When monoclinic Sc2Se3 (scandium sesquiselenide) (space group C2/m, monoclinic) is calculated with r²SCAN with HSE06 band edges, the p-type doping limit above the VBM is 0.17 eV and the n-type Fermi-level limit below the conduction band edge is -0.62 eV. We ran r2SCAN on the (001) orthorhombic ordered Ba0.5Ca0.5O surface (space group Pnma, orthorhombic) (outermost layer O, subsurface Ca, from the bulk band edges) and found that its electron affinity is 1.9 eV. We ran HSE06 on N migration by the interstitial mechanism in BAs (zinc-blende, charge -1) (remark: this method missed its lab check) and found that its 3D migration barrier is 1.59 eV. When H in an interstitial position neighboring C on the N site in h-boron nitride (space group P63/mmc, hexagonal) is calculated with HSE06 (remark: shallow levels aren't counted), the most positive stable net charge is 0 e. We ran r²SCAN+rVV10 with HSE06 band edges on F on the Te site in tetragonal AgIn3P2Te2 (space group P-4m2, tetragonal) (remark: further charges may be stable) and found that its (+1/-1) defect level above the top of the valence band is 0.67 eV and its (+1/-1) defect level below the bottom of the conduction band is 0.06 eV. When the (11-20) hexagonal YAlCO surface (space group P63mc, hexagonal) (outermost layer YAlCO, subsurface YAlCO) is calculated with r2SCAN, the surface energy γ is 1.8 J m-2. We ran r²SCAN+rVV10 with HSE06 band edges on N on Se's site in rock-salt CaSe (space group Fm-3m) (in the growth that favours it most) and found that its ΔEf(q = +3) with the Fermi energy at the VBM is 2.17 eV, its ΔEf(q = +2) with the Fermi energy at the VBM is 1.65 eV, its ΔEf(q = 0) with the Fermi energy at the VBM is 2.13 eV and its ΔEf(q = -1) with the Fermi energy at the VBM is 2.98 eV. We ran r2SCAN on the (101) tetragonal LaMnCoGe2 surface (space group I-4m2, tetragonal) (outermost layer Ge, subsurface Co) and found that its vacuum work function is 4.6 eV. When N on the Se site in monoclinic LaSe2 (lanthanum diselenide) (space group P21/c, monoclinic) (lattice site 4e (0.5, 0.68, 0.38), growth environment where the defect forms most readily) is calculated with r²SCAN+rVV10 with HSE06 band edges, the defect formation enthalpy with the Fermi energy at midgap is 3.22 eV. When the (0001) rhombohedral Y6TaO12 surface (space group R-3, rhombohedral) (outermost layer 3 O, subsurface 3 O and 3 Y) is calculated with r2SCAN, the isotropic surface stress f (tensile positive) is 2.2 N/m. We ran r2SCAN on a neutral F-site vacancy in monoclinic Rb2KHoF6 (space group P21/c, monoclinic) (Wyckoff 4e, x = 0.27, y = 0.74, z = 0.45, fluorine-rich growth conditions) and found that its E_f is 6.7 eV. We ran r2SCAN on a neutral Hg-site vacancy in orthorhombic Mg2HgS3 (space group Fdd2, orthorhombic) (Hg-rich limit) and found that its change in total magnetization is 0.0 Bohr magnetons.